Computed values

non-defective Al-O bond near the Al2O3-on-In0.5Ga0.5As(001) interface (As-terminated), 1.0 Å into the amorphous Al2O3 from interface 1, the upper As-terminated (001) face of In0.5Ga0.5As against Al2O3, total charge 0, reaction: Al-O + NH3 → Al-NH2 + H-O by RPBE (remark: one path at one site in one model; the bonds that change differ from those named; an end point may not be fully relaxed; the products have a lower arrangement; not checked against measurements) -> energy change from the isolated neutral site and gaseous NH3 to the final state 2.59 eV
an O vacancy near the interface of SiO2 on Si(001) (model 3), 5.7 Å into the amorphous SiO2 from interface 1, total charge 0, reaction: Si-Si + NH3 → Si-NH2 + H-Si by RPBE (remark: one path at one site in one model; an end point may not be fully relaxed; may include a change elsewhere in the stack; not checked against measurements) -> energy change from the isolated neutral site and gaseous NH3 to the final state -0.18 eV